Computed values

According to r2SCAN, the nitrogen interstitial (N_i) in ordered Hf0.5Zr0.5O2 [No. 7] (polar orthorhombic phase, Hf and Zr in alternate (001) planes, charge -1, on the O site with 2 Zr at 2.04 to 2.16 Å and 1 Hf at 2.13 Å) has a Bader charge of O (one atom 2.8 Å from the defect's centre) of -1.32 e, a Bader charge of O (one atom 2.9 Å from the defect's centre) of -1.31 e, a Bader charge of O (mean over 2 atoms 3.0 Å from the defect's centre) of -1.33 e, a Bader charge of Hf (one atom 3.0 Å from the defect's centre) of 2.66 e, a Bader charge of O (mean over 3 atoms 3.2 Å from the defect's centre) of -1.32 e and a Bader charge of O (one atom 4.2 Å from the defect's centre) of -1.35 e.

According to HSE06-D3(BJ)//r²SCAN+rVV10 with a CCSD(T) cluster correction, the etch step (*O)3SiBr + HCl(g) → (*O)3SiCl + HBr(g) (HCl replacing Br) on α-cristobalite SiO2(101) surface with 4.9 single silanols/nm² (1.63 nm² cell) (remark: not checked against measurements) has an adsorption energy before reaction (negative if bound) of -0.46 eV, a reaction energy (from the separated reactants to the separated products) of -0.03 eV, a reaction energy (from the separated reactants to the adsorbed products, before desorption) of -0.34 eV and a desorption energy of the gaseous product of 0.31 eV.